Calculated properties

According to G₀W₀@r²SCAN, HgAgSbSe<sub>2</sub> in P2<sub>1</sub>/m has a complexity factor of the electrons by G0W0 of 6.3, an electron mass by G0W0, in the lightest direction of 0.16 mₑ, an electron mass by G0W0, in the heaviest direction of 1.46 mₑ, an assured complexity factor of the electrons by G0W0 of 2.2 and an assured density-of-states mass of the electrons by G0W0 of 0.80 mₑ.